Pt4Se7Te in P3m1, chlorine on the selenium site (ClSe) (site 1 of 7), 1 in 21; PET-OMat-S (machine-learned potential) (remark: doubtful: it includes the strain energy of another functional's geometry); substitution energy E_sub 0.19 eV
CdHgZnS3 in P21; SevenNet-0 (machine-learned potential); lowest q = 0 optical phonon frequency ν_opt (minus sign if imaginary) 38.18 cm⁻¹
Ag2RaSiSe4 in I222, (001) slab, 8.4 Å film; PBEsol; E_surf 0.29 J m⁻²
CrAgO3F in C2/m; HSE06+D3; volume 15.5 Å³/atom
Al4Ga3Sr in P4/mmm, germanium on the aluminum site (GeAl), 1 in 16; WC; N(E) within ~0.4 eV of EF 0.294 states/eV per atom
2H-strontium nickelate; r²SCAN+rVV10; electron effective mass m* 1.33 m_e
FeMnSc2CGe2 in Cm, (010) slab, 5.5 Å film; LDA; net magnetization 0.33 μB per atom
zincblende indium mononitride, fluorine on the nitrogen site (FN), 1 in 16; SevenNet-l3i5+D3(BJ) (machine-learned potential); substitution energy E_sub -2.36 eV